Simulation summary

Task: estimate the HSE06 hybrid DFT result for a (100) slab of Sn3Si6C in Imm2, #44 (thickness t = 7.8 Å).
Answer: work function 4.46 eV

Task: estimate the vdW-DF result for a (110) slab of CuAg4 in C2/c, #15 (thickness t = 8.7 Å).
Answer: work function 4.12 eV

Task: estimate the r2SCAN meta-GGA result for a neutral Se-on-Sn antisite in a sheet of Pd5SnSe2 (32-atom cell).
Answer: work function 4.96 eV

Q: What does r2SCAN+D3(BJ) give for the (010) surface of Y2Rh2Zn in Immm (8.7 Å film)?
A: The work function is 3.44 eV.

Task: estimate the HISS result for a (10-10) slab of Fe3Cr3GeAs2 in P-62m, #189 (thickness t = 20.4 Å) (remark: doubtful).
Answer: work function 4.20 eV

Q: What does DFT (PBEsol) give for a (100) slab of CoRuCaSi2 in I-4m2, #119 (thickness t = 8.0 Å)?
A: The work function is 4.30 eV.

Task: estimate the r2SCAN meta-GGA result for a (10-10) slab of InPd4Sc2Y in R-3m, #166 (thickness t = 4.0 Å).
Answer: work function 3.25 eV

Q: What does r2SCAN meta-GGA give for a (100) slab of PtMgBaGe2 in I-4m2, #119 (thickness t = 6.6 Å)?
A: The work function is 3.36 eV.